Pb4Bi2PN (space group Amm2) was studied in r2SCAN, where its ρ equals 9.863 g/cm^3, its mean NN distance equals 2.790 angstrom, its unit-cell edge length a equals 5.449 angstrom, its lattice parameter b equals 3.584 angstrom, its lattice parameter c equals 22.27 angstrom and its average distance from the Pb site to the atoms in its nearest-neighbour shell equals 2.699 angstrom. NdS (space group Fm-3m) (-1% biaxial strain in the (001) plane) was studied in PBE, where its ρ equals 6.169 g/cm^3, its mean NN distance equals 2.863 angstrom, its shortest S–neighbor distance in the first coordination shell equals 2.863 angstrom, its longest S–X distance (X = first-shell neighbor) equals 2.896 angstrom and its ε$_{⊥}$ (normal to the (001) plane) equals 0.149 %. When unstrained NdS (cubic, Fm-3m) is measured, the density is 6.36 g/cm³. 4Hb-TaS$_{2}$ was studied in PBE+D3(BJ), where its ρ equals 7.379 g/cm^3, its mean NN distance equals 2.465 angstrom, its unit-cell edge length a equals 3.316 angstrom, its lattice parameter c equals 23.16 angstrom and its mean bond length between the S site and its 3 nearest neighbours equals 2.465 angstrom. As measured, it has a = 3.332, c = 23.62 Å (4Hb). As measured, TaS2 (phase not stated) has a density of 6.86 g/cm³. rhombohedral MoNbCN (space group R3m) was studied in PBE, where its ρ equals 8.191 g/cm^3, its mean NN distance equals 2.145 angstrom, its unit-cell edge length a equals 3.134 angstrom, its lattice parameter c equals 15.37 angstrom and its mean bond length between the Mo site and its 6 nearest neighbours equals 2.240 angstrom.